First-principles data

trigonal AlGaSc2N4 in P3m1 by B3LYP -> theoretical smallest direct gap 4.517 eV